Computed values

When a hafnium interstitial (Hf_{i}) in m-ZrO2 (ground-state configuration along the migration path) is calculated with DFT (PBEsol) (remark: a rival form or path lies close; not checked against measurements), the algebraically smallest eigenvalue of P_ij, the elastic dipole tensor, in the +4 charge state with E_F at the valence-band edge (positive if the crystal expands) is 10.6 eV, the second-largest principal value of the elastic dipole tensor P_ij at q = +4 with the Fermi level at the valence band edge (positive sign for expansion) is 22.4 eV and the largest elastic dipole eigenvalue at charge +4, Fermi energy at the valence-band maximum (positive if the lattice expands) is 31.1 eV.

We ran HSE06 hybrid DFT on cobalt replacing gallium (Co_{Ga}) in wurtzite GaN (most favourable atomic arrangement for each defect charge) (remark: not checked against measurements) and found that its algebraically smallest eigenvalue of P_ij, the elastic dipole tensor, in the +1 charge state with E_F at the valence-band edge (positive if the crystal expands) is -1.8 eV, its second-largest principal value of the elastic dipole tensor P_ij at q = +1 with the Fermi level at the valence band edge (positive sign for expansion) is 0.7 eV and its largest elastic dipole eigenvalue at charge +1, Fermi energy at the valence-band maximum (positive if the lattice expands) is 0.7 eV.

We ran HSE06 hybrid DFT on magnesium replacing hafnium complexed with nitrogen replacing oxygen (Mg_{Hf}–N_{O}) in monoclinic HfO2 [P21/c] (most favourable atomic arrangement for each defect charge) (remark: not checked against measurements) and found that its algebraically smallest eigenvalue of P_ij, the elastic dipole tensor, in the +1 charge state with E_F at the valence-band edge (positive if the crystal expands) is -3.0 eV, its second-largest principal value of the elastic dipole tensor P_ij at q = +1 with the Fermi level at the valence band edge (positive sign for expansion) is 5.2 eV and its largest elastic dipole eigenvalue at charge +1, Fermi energy at the valence-band maximum (positive if the lattice expands) is 9.8 eV.

We ran HSE06 hybrid DFT on silicon replacing aluminum (Si_{Al}) in α-Al2O3 (most favourable atomic arrangement for each defect charge) (remark: not checked against measurements) and found that its algebraically smallest eigenvalue of P_ij, the elastic dipole tensor, in the -1 charge state with E_F at the valence-band edge (positive if the crystal expands) is 5.7 eV, its second-largest principal value of the elastic dipole tensor P_ij at q = -1 with the Fermi level at the valence band edge (positive sign for expansion) is 20.1 eV and its largest elastic dipole eigenvalue at charge -1, Fermi energy at the valence-band maximum (positive if the lattice expands) is 20.1 eV.

When interstitial C next to interstitial F in diamond cubic Si [Fd-3m] (in its lowest form at each charge) is calculated with r2SCAN meta-GGA, the algebraically smallest eigenvalue of P_ij, the elastic dipole tensor, in the -1 charge state with E_F at the valence-band edge (positive if the crystal expands) is -0.8 eV, the second-largest principal value of the elastic dipole tensor P_ij at q = -1 with the Fermi level at the valence band edge (positive sign for expansion) is 6.9 eV and the largest elastic dipole eigenvalue at charge -1, Fermi energy at the valence-band maximum (positive if the lattice expands) is 19.3 eV.

We ran DD-r²SCAN on manganese replacing aluminum (Mn_{Al}) in 2H-AlN (most favourable atomic arrangement for each defect charge) (remark: not checked against measurements) and found that its algebraically smallest eigenvalue of P_ij, the elastic dipole tensor, in the +1 charge state with E_F at the valence-band edge (positive if the crystal expands) is -3.3 eV, its second-largest principal value of the elastic dipole tensor P_ij at q = +1 with the Fermi level at the valence band edge (positive sign for expansion) is 2.4 eV and its largest elastic dipole eigenvalue at charge +1, Fermi energy at the valence-band maximum (positive if the lattice expands) is 4.1 eV.

When gold replacing molybdenum (Au_{Mo}) in C11b MoSi2 is calculated with DFT (PBEsol) (remark: not checked against measurements), the P_min, lowest principal value of the elastic dipole tensor P_ij (P > 0 for expansion) is 3.7 eV, the second-largest principal component of the elastic dipole tensor (positive if the defect expands the lattice) is 10.3 eV and the highest principal component of the elastic dipole tensor, P_max (positive for expansion of the host) is 10.3 eV.

We ran r2SCAN meta-GGA on substitutional aluminum complexed with substitutional oxygen (Al_{C}–O_{C}) in diamond (C) (most favourable atomic arrangement for each defect charge) and found that its algebraically smallest eigenvalue of P_ij, the elastic dipole tensor, in the +1 charge state with E_F at the valence-band edge (positive if the crystal expands) is 22.7 eV, its second-largest principal value of the elastic dipole tensor P_ij at q = +1 with the Fermi level at the valence band edge (positive sign for expansion) is 35.0 eV and its largest elastic dipole eigenvalue at charge +1, Fermi energy at the valence-band maximum (positive if the lattice expands) is 35.0 eV.